Simulation summary

- Sr3Rh4Pb13 (space group Pm-3n): r2SCAN bulk modulus 62 GPa
- Ba2Zn4Ga3Al (space group P-4m2): r2SCAN electrons per atom (filled shells, Ba 5p) 6.0, band centre from the Fermi level (filled shells, Ba 5p) -13.26 eV, electrons per atom (filled shells, Zn 3d) 10, band centre from the Fermi level (filled shells, Zn 3d) -7.29 eV, electrons per atom (filled shells, Ga 4s) 1.6, band centre from the Fermi level (filled shells, Ga 4s) -5.98 eV